Calculated properties

HSE06 run on anatase TiO2 [I41/amd], Ni on Ti's site, charge -1, spin 1/2, about D2d symmetry, nucleus: Ti with 6 O at 1.93 to 2.03 Å, 2.99 Å from the atom with the most spin, mean of 4 alike finished: net spin on the atom (in its Voronoi cell) = 0.002 electrons, net d spin on the atom (in its PAW sphere) = 0.003 electrons
HSE06 run on zinc-blende GaP [F-43m], Zn on Ga's site next to interstitial H, charge -1, spin 1/2, about Cs symmetry, nucleus: P with 4 Ga at 2.36 to 2.38 Å, 2.38 Å from the atom with the most spin (remark: this charge is never the stable one) finished: net spin on the atom (in its Voronoi cell) = 0.054 electrons, net s spin on the atom (in its PAW sphere) = 0.006 electrons, net p spin on the atom (in its PAW sphere) = 0.020 electrons, net d spin on the atom (in its PAW sphere) = 0.003 electrons
HSE06 run on monoclinic HfO2 [P21/c], Ba on Hf's site next to interstitial Cu, charge 0, spin 1/2, about C1 symmetry, nucleus: Ba with 7 O at 2.35 to 2.62 Å, part of the defect, 3.13 Å from the atom with the most spin finished: net spin on the atom (in its Voronoi cell) = -0.001 electrons, net d spin on the atom (in its PAW sphere) = -0.001 electrons
r²SCAN on HSE06 geometries run on sinoite (disilicon dinitride oxide), phosphorus-for-silicon substitution next to a phosphorus-for-silicon substitution (P_{Si}–P_{Si}), charge -1, spin 1/2, about C1 symmetry, nucleus: Si with 1 O at 1.63 Å and 3 N at 1.71 to 1.74 Å, 2.98 Å from the atom with the most spin (remark: this charge is never the stable one) finished: net spin on the atom (in its Voronoi cell) = 0.013 electrons
PBEsol on HSE06 geometries run on diamond cubic Si [Fd-3m], Pt on Si's site next to Te on Si's site, charge +1, spin 1/2, about Cs symmetry, nucleus: Si with 4 Si at 2.35 to 2.37 Å, 5.97 Å from the atom with the most spin, mean of 2 alike finished: net spin on the atom (in its Voronoi cell) = 0.018 electrons
PBEsol on HSE06 geometries run on rutile tin dioxide [P4₂/mnm, no. 136], indium-for-tin substitution next to an indium-for-tin substitution (In_{Sn}–In_{Sn}), charge 0, spin 1, about Cs symmetry, nucleus: Sn with 6 O at 2.01 to 2.16 Å, 5.13 Å from the atom with the most spin (remark: not a gapped ground state in this method) finished: net spin on the atom (in its Voronoi cell) = -0.006 electrons
HSE06 run on wurtzite aluminum nitride, lithium-for-aluminum substitution next to a hafnium-for-aluminum substitution (Li_{Al}–Hf_{Al}), charge +1, spin 1, about Cs symmetry, nucleus: Hf with 5 N at 1.99 to 2.82 Å, part of the defect, 4.43 Å from the atom with the most spin finished: net spin on the atom (in its Voronoi cell) = 0.003 electrons, net p spin on the atom (in its PAW sphere) = 0.001 electrons, net d spin on the atom (in its PAW sphere) = 0.003 electrons
PBEsol on HSE06 geometries run on 4H-SiC [P63mc], C on Si's site next to P on Si's site, 4H polytype, charge 0, spin 1/2, on the quasi-cubic site of Si and the quasi-cubic site of Si, about C1 symmetry, nucleus: Si with 4 C at 1.88 to 1.90 Å, 2.68 Å from the atom with the most spin (remark: this charge is never the stable one) finished: net spin on the atom (in its Voronoi cell) = 0.033 electrons
HSE06 run on hexagonal lanthana, vacant oxygen site next to a silicon-for-lanthanum substitution (Va_{O}–Si_{La}), charge +2, spin 1/2, on the O site with 6 La at a mean 2.73 Å, about Cs symmetry, nucleus: La with 7 O at 2.38 to 2.75 Å, 6.13 Å from the atom with the most spin finished: net spin on the atom (in its Voronoi cell) = 0.001 electrons
r²SCAN on HSE06 geometries run on monoclinic ZrO2 [P21/c], Ti on Zr's site next to a vacancy of O, charge -1, spin 1/2, on the O site with 3 Zr at a mean 2.09 Å, about C1 symmetry, nucleus: Zr with 6 O at 2.04 to 2.29 Å, 3.85 Å from the atom with the most spin finished: net spin on the atom (in its Voronoi cell) = -0.126 electrons
PBEsol on HSE06 geometries run on HfZrO4 [Pc], F on O's site next to Y on Zr's site, polar orthorhombic phase, Hf and Zr in alternate (001) planes, charge +1, spin 1/2, on the O site with 1 Hf and 2 Zr at a mean 2.11 Å, about C1 symmetry, nucleus: Hf with 7 O at 2.04 to 2.22 Å, 2.17 Å from the atom with the most spin (remark: a lower, rearranged state exists) finished: net spin on the atom (in its Voronoi cell) = -0.011 electrons
PBEsol on HSE06 geometries run on β-Ga2O3, Tc replacing Ga, charge +2, spin 1, on the Ga site with 6 O at a mean 2.00 Å, about C1 symmetry, nucleus: Tc with 6 O at 1.84 to 2.05 Å, part of the defect and with the most spin finished: net spin on the atom (in its Voronoi cell) = 1.447 electrons